First-principles data

crystal & space group & theory & result & lab value \\
\hline
CeB3CN3 & P-62c & DFT-PBE & ρ_calc 5.11 g cm⁻³; ΔE vs. competing phases 231 meV atom⁻¹; cohesive energy of the solid 6.70 eV per atom & - \\
monoclinic Tl₂Sn₂Se₃ & C2/c & r2SCAN+rVV10 & ρ_calc 7.07 g cm⁻³; ΔE vs. competing phases 9 meV atom⁻¹; cohesive energy of the solid 3.27 eV per atom & - \\
hexagonal Li₂CuAs & P6₃/mmc & r2SCAN+rVV10 & ρ_calc 4.33 g cm⁻³; ΔE vs. competing phases -7 meV atom⁻¹; cohesive energy of the solid 3.18 eV per atom; DOS at the Fermi level 0.08 per eV per atom & - \\
NaCa4(BO3)3 & Ama2 & DFT-r2SCAN & ρ_calc 3.09 g cm⁻³; ΔE vs. competing phases 3 meV atom⁻¹; cohesive energy of the solid 6.16 eV per atom & density = 3.056 g/cm³ (polycrystal, X-ray density, powder X-ray diffraction) \\
tetragonal CeYb₄O₅ & I4/m & r2SCAN+U & ρ_calc 10.74 g cm⁻³; ΔE vs. competing phases 23 meV atom⁻¹; DOS at the Fermi level 0.24 per eV per atom & - \\
cubic RbF₃ & P2₁3 & DFT-r2SCAN & ρ_calc 2.99 g cm⁻³; ΔE vs. competing phases 8 meV atom⁻¹; cohesive energy of the solid 2.40 eV per atom & - \\
rhombohedral TlPF₆ & R3̄ & DFT-r2SCAN & ρ_calc 5.04 g cm⁻³; ΔE vs. competing phases -142 meV atom⁻¹; cohesive energy of the solid 4.05 eV per atom & TlPF6 (cubic, Fm-3m): density = 4.6 g/cm³ \\
monoclinic Sr₂ZnWO₆ & C2/m & DFT-r2SCAN & ρ_calc 6.92 g cm⁻³; ΔE vs. competing phases -12 meV atom⁻¹; cohesive energy of the solid 5.72 eV per atom & - \\
tetragonal HfGeO₄ & I4₁/amd & DFT-PBE & ρ_calc 7.30 g cm⁻³; ΔE vs. competing phases 2 meV atom⁻¹; cohesive energy of the solid 6.31 eV per atom & - \\
LuY2Ge2 & P4/mbm & DFT-r2SCAN & ρ_calc 6.96 g cm⁻³; cohesive energy of the solid 4.96 eV per atom; DOS at the Fermi level 0.712 per eV per atom & - \\
cubic Dy₂PdHg & Fm3̄m & DFT-PBE & ρ_calc 11.11 g cm⁻³; ΔE vs. competing phases 50 meV atom⁻¹; DOS at the Fermi level 0.58 per eV per atom & - \\
tetragonal KMgAlF₆ & P4mm & DFT-r2SCAN & ρ_calc 2.87 g cm⁻³; ΔE vs. competing phases 47 meV atom⁻¹; cohesive energy of the solid 4.94 eV per atom & - \\
cubic Rb₂TlSbCl₆ & Fm3̄m & DFT-r2SCAN & ρ_calc 3.30 g cm⁻³; cohesive energy of the solid 2.92 eV per atom & - \\
triclinic CuRe₃Te₄Br₂ & P1̄ & r2SCAN+rVV10 & ρ_calc 8.17 g cm⁻³; ΔE vs. competing phases 6 meV atom⁻¹; cohesive energy of the solid 4.37 eV per atom & - \\
Th(SeO3)2 & C2/c & r2SCAN+rVV10 & ρ_calc 5.63 g cm⁻³; cohesive energy of the solid 5.19 eV per atom & - \\
PtTeSe & P3m1 & optB86b-vdW & ρ_calc 9.84 g cm⁻³; ΔE vs. competing phases 7 meV atom⁻¹; DOS at the Fermi level 0.35 per eV per atom & - \\
rhombohedral Hf₃Zr₃N & R3̄ & DFT-PBEsol & ρ_calc 10.03 g cm⁻³; DOS at the Fermi level 0.81 per eV per atom & - \\
orthorhombic CrSi₂O₅ & Imma & r2SCAN+U & ρ_calc 2.79 g cm⁻³; ΔE vs. competing phases 58 meV atom⁻¹ & - \\
tetragonal SrGd₂Fe₂O₇ & I4/mmm & r2SCAN+U & ρ_calc 6.77 g cm⁻³; ΔE vs. competing phases 31 meV atom⁻¹ & - \\
Cs4CrSiP4 & P2/m & r2SCAN+rVV10 & ρ_calc 3.70 g cm⁻³; ΔE vs. competing phases 82 meV atom⁻¹; cohesive energy of the solid 3.10 eV per atom & - \\
monoclinic SrLa₃ZnNiO₈ & Cm & r2SCAN+U & ρ_calc 6.72 g cm⁻³; ΔE vs. competing phases 7 meV atom⁻¹ & - \\
monoclinic LaAuAs₂ & P2₁/m & DFT-r2SCAN & ρ_calc 8.86 g cm⁻³; ΔE vs. competing phases 9 meV atom⁻¹; cohesive energy of the solid 4.20 eV per atom; DOS at the Fermi level 0.13 per eV per atom & - \\
triclinic Hg₂NiPdS₄ & P1̄ & r2SCAN+rVV10 & ρ_calc 7.16 g cm⁻³; ΔE vs. competing phases 45 meV atom⁻¹; cohesive energy of the solid 3.22 eV per atom & - \\
tetragonal SrPd₂Pb₂ & I4/mmm & DFT-r2SCAN & ρ_calc 9.16 g cm⁻³; cohesive energy of the solid 3.65 eV per atom; DOS at the Fermi level 0.545 per eV per atom & - \\
cubic WMn & Pm3̄m & DFT-PBE & ρ_calc 14.63 g cm⁻³; cohesive energy of the solid 6.01 eV per atom; DOS at the Fermi level 1.24 per eV per atom & - \\
RbLiTeO4 & P21/m & r2SCAN+rVV10 & ρ_calc 4.53 g cm⁻³; ΔE vs. competing phases 31 meV atom⁻¹; cohesive energy of the solid 3.96 eV per atom & - \\
monoclinic CuNi₄O₅ & C2/m & r2SCAN+rVV10 & ρ_calc 6.92 g cm⁻³; ΔE vs. competing phases 13 meV atom⁻¹; cohesive energy of the solid 4.92 eV per atom & - \\
EuGe2-type SrGe₂ & - & DFT-r2SCAN & ρ_calc 5.08 g cm⁻³; ΔE vs. competing phases -47 meV atom⁻¹; DOS at the Fermi level 0.09 per eV per atom & - \\
hexagonal KAuSe & P6₃/mmc & DFT-r2SCAN & ρ_calc 6.41 g cm⁻³; ΔE vs. competing phases 72 meV atom⁻¹; cohesive energy of the solid 3.04 eV per atom; DOS at the Fermi level 0.035 per eV per atom & - \\
orthorhombic Ta₂IrB₃ & Cmcm & DFT-PBE & ρ_calc 14.88 g cm⁻³; ΔE vs. competing phases 44 meV atom⁻¹; cohesive energy of the solid 7.70 eV per atom; DOS at the Fermi level 0.42 per eV per atom & - \\
trigonal BaNi₂O₆ & P3̄1m & r2SCAN+U & ρ_calc 4.93 g cm⁻³; ΔE vs. competing phases 292 meV atom⁻¹; DOS at the Fermi level 0.52 per eV per atom & - \\
YAgTe2 & R-3m & DFT-r2SCAN & ρ_calc 6.40 g cm⁻³; cohesive energy of the solid 3.92 eV per atom & YAgTe2 (trigonal, CuScS2 type, P3m1): density = 6.6 g/cm³ (X-ray) \\